the formation of SiH2(OH)2 and H2 from H2O and SiH3(OH) in aqueous solution (solutes in molecular (undissociated) form, 1 M in pure water, implicit solvation only) was studied in ωB97M-V/SMD//B3LYP-D4 (remark: checked against only a few measurements), where its reaction Gibbs energy Δ_rG at 25 °C equals -84.2 kJ/mol and its electronic energy change of the reaction equals -71.9 kJ/mol.
Within ωB97M-V/SMD//B3LYP-D4, the formation of H2SO4 and GeH(OH)2(OGeH3) from S(O)2(OH)(OOH) and GeH(OH)2(GeH3) in aqueous solution (solutes in molecular (undissociated) form, 1 M in pure water, implicit solvation only) (remark: checked against only a few measurements) is found to have a reaction Gibbs energy Δ_rG at 25 °C of -396.0 kJ/mol and an electronic energy change of the reaction of -399.3 kJ/mol.
the solution-phase reaction HCl + Al(OH)2(NHAlF2(H2O))(H2O) → Al(OH)2(NH2)(H2O) + AlF2Cl(H2O) (H2O solvent) (solutes in molecular (undissociated) form, 1 M in pure water, implicit solvation only) was studied in ωB97M-V/C-PCM//B3LYP-D4 (remark: checked against only a few measurements), where its reaction Gibbs energy Δ_rG at 25 °C equals -48.9 kJ/mol.
the formation of NH3 and HfF3(OOH) from H2O2 and HfF3(NH2) in aqueous solution (solutes in molecular (undissociated) form, 1 M in pure water, implicit solvation only) was studied in LC-ωPBE-D3(BJ)/SMD//B3LYP-D4 (remark: checked against only a few measurements), where its reaction Gibbs energy Δ_rG at 25 °C equals -67.2 kJ/mol.
the formation of SiH2Cl(GeH3) and GeH3Cl from Cl2 and SiH2(GeH3)2 in aqueous solution (solutes in molecular (undissociated) form, 1 M in pure water, implicit solvation only) was studied in PBE0-D3(BJ)/SMD//B3LYP-D4 (remark: checked against only a few measurements), where its reaction Gibbs energy Δ_rG at 25 °C equals -316.6 kJ/mol.
Within ωB97M-V/SMD//B3LYP-D4, the formation of H2O and Si(OH)3(OSiH2SiH3) from H2O2 and Si(OH)3(SiH2SiH3) in aqueous solution (solutes in molecular (undissociated) form, 1 M in pure water, implicit solvation only) (remark: checked against only a few measurements) is found to have a reaction Gibbs energy Δ_rG at 25 °C of -533.9 kJ/mol and an electronic energy change of the reaction of -552.6 kJ/mol.
the formation of Si(OH)(CH3)2(CH2Cl) and SiH3(OH) from Si(CH3)2(CH2Cl)(OSiH3) and H2O in aqueous solution (solutes in molecular (undissociated) form, 1 M in pure water, implicit solvation only) was studied in DLPNO-CCSD(T)/CBS//B3LYP-D4 plus ωB97M-V/SMD solvation (remark: checked against only a few measurements), where its reaction Gibbs energy Δ_rG at 25 °C equals 9.5 kJ/mol.
Within DLPNO-CCSD(T)/CBS//B3LYP-D4 plus ωB97M-V/SMD solvation, the aqueous reaction H2O2 + Si(OH)(GeH3)2(SiH3) → H2O + Si(OH)(GeH3)(SiH3)(OGeH3) (undissociated molecules at 1 mol/L in pure water, no explicit solvent) (remark: checked against only a few measurements) is found to have a reaction Gibbs energy Δ_rG at 25 °C of -450.2 kJ/mol.